{"compound": "AlTe", "space_group": "P6₃/mmc", "method": "r2SCAN+rVV10", "formation energy from the elements [eV atom⁻¹]": -0.44}
{"compound": "MnIr₄", "space_group": "I4/m", "method": "DFT (PBEsol)", "plasma frequency per spin channel [eV]": 3.5, "N(E_F) per spin [per eV per atom]": 0.43, "λ_ep in each spin channel": 0.45, "electron–phonon transport coupling constant λ_tr for carriers of either spin": 0.46}